Simulation summary

Within DD-PBE0 on HSE06 geometries, a pair made of a Li interstitial defect and a Mn-for-Ga substitution in wurtzite gallium nitride in No. 186 (charge 0, spin 5/2, about Cs symmetry, nucleus: N with 1 Li at 1.94 Å, 3 Ga at 1.94 to 1.95 Å and 1 Mn at 2.15 Å, 2.15 Å from the atom with the most spin) is found to have a ¹⁴N Fermi contact hyperfine constant of 2.72 MHz, a ¹⁴N anisotropic hyperfine constant b (A∥ = a + 2b) of 0.41 MHz, a ¹⁴N NQCC of -1.32 MHz and a Voronoi spin population of the atom of 0.063 electrons.